With r2SCAN+rVV10, we obtain for PbHg26Cd6Se32 in P-43m, #215 a cell volume per atom of 29.2 A^3/atom.
Calculations on YOsAl2 in Cmcm, #63 with r2SCAN meta-GGA yield a cell volume per atom of 19.2 A^3/atom.
Calculations on a (02-21)-oriented SrLaAlTiO6 surface in R3, #146 with r2SCAN meta-GGA yield a surface energy of 1.32 J/m².
With r2SCAN+rVV10, we obtain for Al8Sb2Te9 in P2_1, #4 a cell volume per atom of 31.2 A^3/atom.
Calculations on Ti3MoC4 in Cmmm, #65 with r2SCAN meta-GGA yield a G of 210 GPa and an elastic modulus of 507 GPa.
Calculations on Ra2GeO4 in Cmce, #64 with HSE06 hybrid DFT yield a theoretical direct band gap of 4.94 eV.
Calculations on Cd2ZnBeS4 in Pc, #7 with HSE06 hybrid DFT yield a theoretical band gap of 3.14 eV.
Calculations on ThFe2Si in Cmcm, #63 with r2SCAN+rVV10 yield a theoretical band gap of 0.00 eV.
Calculations on NbS (niobium(II) sulfide) in I4_1md, #109 with r2SCAN+rVV10 yield a magnetization M of 0.00 Bohr magnetons per atom.
With HSE06 hybrid DFT, we obtain for Zr2O3Te in Pca2_1, #29 a theoretical band gap of 1.32 eV.
Calculations on a neutral missing Ba atom (V_Ba) in BaIrGe3 in P4/nmm, #129 with r2SCAN meta-GGA yield a vacancy-induced Δμ_tot of 0.00 μB.
With r2SCAN meta-GGA, we obtain for Ti2MnRu3Si2 in P-4m2 a maximum local magnetic moment of 1.16 μB, a magnetisation μ_0M of 0.10 T, a magnitude of the spin polarization at the Fermi level of 89 % and a lowest energy among non-FM spin configurations, referenced to FM of 15 meV per magnetic atom.
Calculations on GaOF in Pmmn, #59 with rev-vdW-DF2 yield an enthalpy of formation of -2.23 eV atom⁻¹.
Calculations on MgPt3 in I4/mmm with r2SCAN+rVV10 yield a calculated density of 16.81 g/cc, an energy relative to competing phases of 28 meV atom⁻¹, a cohesive energy per atom of 5.62 eV atom⁻¹ and a N(E_F) of 0.72 per eV per atom.
Calculations on NbPtAl in Cmcm, #63 with r2SCAN meta-GGA yield a bulk modulus K of 208 GPa.
Calculations on CoTiTaO6 in Cmm2 with r2SCAN+U yield a calculated density of 6.86 g/cc.
Calculations on Ta2Co3Rh3 in Im-3m with r2SCAN meta-GGA yield a bulk modulus K of 245 GPa.
With r2SCAN meta-GGA, we obtain for La2Pt2O5 in P4_2/m, #84 a magnetization M of 0.00 Bohr magnetons per atom.
With r2SCAN meta-GGA, we obtain for Ti7Hg3C6 in P-3m1, #164 a theoretical band gap of 0.00 eV.
With HSE06 hybrid DFT, we obtain for SrCeGd11Cu3O24 in P1, #1 an enthalpy of formation of -2.89 eV atom⁻¹.
Calculations on Rh3SbTe2 in Cmcm with r2SCAN+rVV10 yield an enthalpy of formation of -0.41 eV atom⁻¹.
With r2SCAN meta-GGA, we obtain for N-wollastonite (YSiO2N) in C2/c, #15 a bulk modulus K of 133 GPa.
With r2SCANh, we obtain for Li5TiN3 in Imm2 an enthalpy of formation of -1.00 eV atom⁻¹.
With r2SCAN meta-GGA, we obtain for spinel CdSc2Se4 a bulk modulus K of 64 GPa.
Calculations on Sc7AlN8 in R-3m with r2SCAN meta-GGA yield an enthalpy of formation of -2.05 eV atom⁻¹.
With r2SCAN meta-GGA, we obtain for the (110) surface of CoRuGa2 in Fm-3m a WF of 4.74 eV.
Calculations on substitutional P on the S site (P_S) in ordered Mg0.2Cd0.8S in I-4, #82 with the study of a defect (r2SCAN+rVV10, against HSE06's band edges, with one trapped carrier's self-interaction removed) yield a ΔH_f of the defect at E_F = E_VBM + E_g/2 in its most favorable growth limit of 1.19 eV.
Calculations on TlLa2O2 in I4/mmm, #139 with r2SCAN meta-GGA yield a calculated density of 7.22 g/cc, an energy relative to competing phases of -23 meV atom⁻¹ and a cohesive energy per atom of 5.79 eV atom⁻¹.
Calculations on KLi2Ba2H5Cl2 in I4/mmm, #139 with r2SCAN meta-GGA yield a G of 20 GPa and an elastic modulus of 49 GPa.
Calculations on Zr2CoSb2 in F-43m with r2SCAN meta-GGA yield a magnetization M of 0.00 Bohr magnetons per atom.
Calculations on CaSn3F12 in P2_1, #4 with r2SCAN meta-GGA yield a magnetization M of 0.00 Bohr magnetons per atom.
Calculations on Pd2PtAl6 in Immm, #71 with DFT (PBEsol) yield an enthalpy of formation of -0.70 eV atom⁻¹.